First-principles data

| Formula | Space group | System | Functional | Result |
|---|---|---|---|---|
| AgCdGaTe3(0 1 1) | C222_1, No. 20 | - | r²SCAN+rVV10 | surface energy 0.4 J/m2 |
| Sr24Ca7CdO32 | R3m, No. 160 | no spin | PBE0 | calculated band gap 5.0 eV |